compound	symmetry	system	method	strain-induced change in total energy [meV/atom]	axial stress under uniaxial loading (tensile positive) [GPa]
trigonal ordered AlSe₀.₇₅S₀.₂₅	P3m1	uniaxial strain ∥ [112̄0]: -1%	PBE+D3(BJ)	0.717	-0.911